According to PBE, CoNiCu2Al4 in P4/mmm (1 + 1 superlattice) has a formation energy of -0.43 eV atom⁻¹.
According to r2SCAN, InAlSb2 in R3m has a formation energy of -0.23 eV atom⁻¹.
At the PBEsol level, HfGeZr2O8 in P1, triclinic ((1,1) superlattice) (remark: doubtful: it includes the strain energy of another functional's geometry) shows a formation energy of -3.10 eV atom⁻¹.
At the LDA level, Tl2TeCl6 in Fm-3m, cubic shows a formation energy of -0.96 eV atom⁻¹.
At the revPBE level, TaInS2 in P-6m2 shows a formation energy of -0.82 eV atom⁻¹.
At the r2SCAN level, Cs2CdPbBr6 (cesium cadmium lead bromide) in P4/mmm, tetragonal ((2,2) superlattice) shows a formation energy of -1.58 eV atom⁻¹.
According to LDA, AlGaPSb in Pm (2 + 2 superlattice) has a formation energy of -0.27 eV atom⁻¹.
At the MS2 level, In2GaAlSb2As2 in Pmm2, orthorhombic ((2,2) superlattice) (remark: doubtful: it includes the strain energy of another functional's geometry) shows a formation energy of -0.20 eV atom⁻¹.
According to PET-OMat-S (machine-learned potential), CoPtCu2 intermetallic in P4mm, tetragonal has a formation energy of -0.01 eV atom⁻¹.
At the PBEsol level, Cs2SnGeI4Br2 in Pmmm, orthorhombic ((2,2) superlattice) shows a formation energy of -1.10 eV atom⁻¹.
At the PBEsol level, AuAgInSn intermetallic in P2/m, monoclinic ((2,2) superlattice) shows a formation energy of -0.12 eV atom⁻¹.
At the LDA level, Mo2TeSSe2 in R3m, rhombohedral ((1,1) superlattice) (remark: doubtful: it includes the strain energy of another functional's geometry) shows a formation energy of -0.66 eV atom⁻¹.
At the SCAN level, CaPbSn2F4I4 in P4mm, tetragonal ((1,1) superlattice) (remark: doubtful: it includes the strain energy of another functional's geometry) shows a formation energy of -1.91 eV atom⁻¹.
According to SevenNet-l3i5+D3(BJ) (machine-learned potential), CdZnTeSe in R3m, rhombohedral has a formation energy of -0.49 eV atom⁻¹.
According to PBE, Fe2SiP in Pmc2_1, orthorhombic (remark: doubtful: it includes the strain energy of another functional's geometry) has a formation energy of -0.46 eV atom⁻¹.
According to vdW-DF-C09, WVS2Te2 in P3m1 has a formation energy of -0.59 eV atom⁻¹.
At the optB88-vdW level, NbMoSe2S2 in Cm, monoclinic ((1,1) superlattice) shows a formation energy of -0.96 eV atom⁻¹.
At the LDA level, NbVO4 (niobium vanadium oxide) in Pmn2_1, orthorhombic ((2,2) superlattice) (remark: doubtful: it includes the strain energy of another functional's geometry) shows a formation energy of -2.84 eV atom⁻¹.
At the SevenNet-0 (machine-learned potential) level, B2TaNbO8 in Pmma, orthorhombic ((2,2) superlattice) shows a formation energy of -2.62 eV atom⁻¹.
According to PBEsol, NbCoPtAl in Pmmm has a formation energy of -0.43 eV atom⁻¹.
According to PET-MAD-S 1.6 (machine-learned potential), HfZrC2 (hafnium zirconium carbide) in P-6m2, hexagonal has a formation energy of -0.88 eV atom⁻¹.
According to PBEsol, PtCoSi2 (platinum cobalt silicide) in Pmc2_1, orthorhombic (remark: doubtful: it includes the strain energy of another functional's geometry) has a formation energy of -0.70 eV atom⁻¹.
According to PBEsol, Ga3PAsSb in P3m1, trigonal has a formation energy of -0.22 eV atom⁻¹.
According to revPBE, CsSnICl2 in P4/mmm, tetragonal (remark: doubtful: it includes the strain energy of another functional's geometry) has a formation energy of -1.25 eV atom⁻¹.